Within hybrid DFT (HSE06), Co4AlLiSe8 (F-43m) is found to have a theoretical smallest direct gap of 1.742 eV.
WHfO5 (I4mm) (external pressure of 4.5 GPa) was studied in DFT-PBE, where its volume equals 19.0 Å³ per atom.
A sheet of CaSnO2 was studied in DFT (r2SCAN), where its electron affinity equals 1.79 eV.
ordered CoGe0.25Si0.75 (R3) (-2.25% (0001) biaxial strain, out-of-plane dimension fixed) was studied in DFT-PBEsol, where its theoretical band gap equals 0.00 eV.